Simulation summary

PBE+D3(BJ) run on 2H-SnS2 [P-3m1], 2D sheet, 2L finished: average nearest-neighbor distance = 2.580 Å, z_max − z_min of the atomic positions = 8.793 Å, mean interlayer spacing ⟨d⟩ = 5.830 Å
PBE run on (010) SiC surface [Cm], film 7.0 angstroms in thickness finished: average nearest-neighbor distance = 1.709 Å, height difference between the highest and lowest nuclei in the film = 5.964 Å, shortest interatomic distance = 1.417 Å
PBE run on (100) B31 RhGe surface, film 11.4 angstroms in thickness finished: average nearest-neighbor distance = 2.472 Å, height difference between the highest and lowest nuclei in the film = 10.44 Å, shortest interatomic distance = 2.440 Å
PBEsol run on (11-20) EuGaAl2As surface [P3m1], film 6.3 angstroms in thickness finished: average nearest-neighbor distance = 2.639 Å, height difference between the highest and lowest nuclei in the film = 4.882 Å, shortest interatomic distance = 2.522 Å
PBE run on FeCo2, (0001)-oriented slab, around 12 Å thick, {111} surface in the parent cubic setting, substitutional Mn on the outermost Co sites (remark: doubtful) finished: average nearest-neighbor distance = 2.430 Å, z_max − z_min of the atomic positions = 10.03 Å, distance from a substituted site to the nearest host atom in the film = 2.412 Å
PBEsol run on (110) B1 CsI surface, film 8.1 angstroms in thickness finished: average nearest-neighbor distance = 3.765 Å, height difference between the highest and lowest nuclei in the film = 5.294 Å, shortest interatomic distance = 3.746 Å
PBE run on Li9Al4 [P-1], (110) surface, 8.7 Å film finished: average nearest-neighbor distance = 2.687 Å, height difference between the highest and lowest nuclei in the film = 8.500 Å, shortest interatomic distance = 2.611 Å
PBE run on (010) ordered Sn0.5Ge0.5S0.5Te0.5 surface [Cm], film 8.4 angstroms in thickness finished: average nearest-neighbor distance = 2.620 Å, height difference between the highest and lowest nuclei in the film = 6.581 Å, shortest interatomic distance = 2.421 Å
PBEsol run on (100) VCoSi surface [Pnma], film 8.9 angstroms in thickness finished: average nearest-neighbor distance = 2.307 Å, height difference between the highest and lowest nuclei in the film = 8.623 Å, shortest interatomic distance = 2.213 Å
PBE run on (100) ordered InSe0.5S0.5 surface [Pmn21], film 4.1 angstroms in thickness finished: average nearest-neighbor distance = 2.553 Å, height difference between the highest and lowest nuclei in the film = 3.184 Å, shortest interatomic distance = 2.483 Å
PBEsol run on (110) MnCoSn2 surface [Fm-3m], film 6.7 angstroms in thickness (remark: not the ground state) finished: average nearest-neighbor distance = 2.676 Å, height difference between the highest and lowest nuclei in the film = 5.005 Å, shortest interatomic distance = 2.528 Å
PBE run on (10-11) Cu2Al3 surface [R-3m], film 9.8 angstroms in thickness finished: average nearest-neighbor distance = 2.525 Å, height difference between the highest and lowest nuclei in the film = 8.452 Å, shortest interatomic distance = 2.455 Å
PBEsol run on YNi2Si2 [I4/mmm], (100) surface, 5.9 Å film finished: average nearest-neighbor distance = 2.366 Å, height difference between the highest and lowest nuclei in the film = 4.155 Å, shortest interatomic distance = 2.188 Å
PBE run on Cd2ZnTe3 [I-4m2], (100) surface, 6.9 Å film finished: average nearest-neighbor distance = 2.740 Å, height difference between the highest and lowest nuclei in the film = 5.051 Å, shortest interatomic distance = 2.636 Å
PBE run on (11-20) Li2TaSbO6 surface [R-3], film 5.2 angstroms in thickness finished: average nearest-neighbor distance = 1.919 Å, height difference between the highest and lowest nuclei in the film = 4.810 Å, shortest interatomic distance = 1.796 Å
PBEsol run on (111) beta-Co surface, film 10.0 angstroms in thickness finished: average nearest-neighbor distance = 2.423 Å, height difference between the highest and lowest nuclei in the film = 7.960 Å, shortest interatomic distance = 2.415 Å
PBE+D3(BJ) run on NbSSe [P63mc], 2D sheet, 3L finished: average nearest-neighbor distance = 2.510 Å, z_max − z_min of the atomic positions = 15.58 Å, mean interlayer spacing ⟨d⟩ = 6.167 Å
PBE run on (100) MoCoNiCu surface [I-4m2], film 5.4 angstroms in thickness finished: average nearest-neighbor distance = 2.476 Å, height difference between the highest and lowest nuclei in the film = 3.611 Å, shortest interatomic distance = 2.425 Å
PBEsol run on pilsenite (Bi4Te3) [R-3m], (11-20)-oriented surface, film 8.9 angstroms in thickness finished: average nearest-neighbor distance = 2.961 Å, height difference between the highest and lowest nuclei in the film = 6.467 Å, shortest interatomic distance = 2.869 Å
PBE run on (010) ordered Ta0.5Nb0.5Ga3 surface [C2/m], film 3.8 angstroms in thickness finished: average nearest-neighbor distance = 2.589 Å, height difference between the highest and lowest nuclei in the film = 2.770 Å, shortest interatomic distance = 2.560 Å
PBE+D3(BJ) run on TiSSe [P63mc], 2D sheet, 2L finished: average nearest-neighbor distance = 2.470 Å, z_max − z_min of the atomic positions = 9.239 Å, mean interlayer spacing ⟨d⟩ = 6.115 Å
PBE run on (100) Fe2Co5 surface [C2/m], film 7.9 angstroms in thickness finished: average nearest-neighbor distance = 2.417 Å, height difference between the highest and lowest nuclei in the film = 6.940 Å, shortest interatomic distance = 2.361 Å
PBE+D3(BJ) run on ordered As2S1.5Se1.5 [Cm], 2D sheet, 1 monolayer finished: average nearest-neighbor distance = 2.436 Å, z_max − z_min of the atomic positions = 5.693 Å, a = 3.656 Å, b-axis lattice constant = 9.168 Å
PBE run on (11-20) HgSnNP surface [P3m1], film 3.9 angstroms in thickness finished: average nearest-neighbor distance = 2.127 Å, height difference between the highest and lowest nuclei in the film = 2.800 Å, shortest interatomic distance = 1.965 Å
r2SCAN+D3(BJ) run on MgSn5O6 [Pmm2], 2D sheet, 1 monolayer finished: average nearest-neighbor distance = 2.122 Å, z_max − z_min of the atomic positions = 2.437 Å, a = 3.857 Å, b-axis lattice constant = 11.17 Å
PBE+D3(BJ) run on NbSnSe2Te2 [P2/m], 2D sheet, 1 monolayer finished: average nearest-neighbor distance = 2.687 Å, z_max − z_min of the atomic positions = 3.660 Å, a = 3.633 Å, b-axis lattice constant = 7.008 Å
PBE run on (11-20) LaAuO2 surface [R-3m], film 7.8 angstroms in thickness finished: average nearest-neighbor distance = 2.088 Å, height difference between the highest and lowest nuclei in the film = 5.592 Å
r2SCAN run on (100) Ru4Cu3Al3 surface [C2/m], film 7.3 angstroms in thickness finished: average nearest-neighbor distance = 2.503 Å, height difference between the highest and lowest nuclei in the film = 5.816 Å, shortest interatomic distance = 2.472 Å
LDA run on (11-20) Si2CGe surface [R3m], film 8.3 angstroms in thickness finished: average nearest-neighbor distance = 2.003 Å, height difference between the highest and lowest nuclei in the film = 8.202 Å, shortest interatomic distance = 1.815 Å
r2SCAN run on (001) B1 BaO surface, film 8.2 angstroms in thickness finished: average nearest-neighbor distance = 2.685 Å, height difference between the highest and lowest nuclei in the film = 5.465 Å, shortest interatomic distance = 2.638 Å
rev-vdW-DF2 run on AlB5N6 [Cm], 2D sheet, 2L finished: average nearest-neighbor distance = 1.489 Å, z_max − z_min of the atomic positions = 9.671 Å, mean interlayer spacing ⟨d⟩ = 6.438 Å
PBEsol run on GaAlN2 [Pmc21], (010) surface, 5.4 Å film finished: average nearest-neighbor distance = 1.834 Å, height difference between the highest and lowest nuclei in the film = 3.506 Å, shortest interatomic distance = 1.818 Å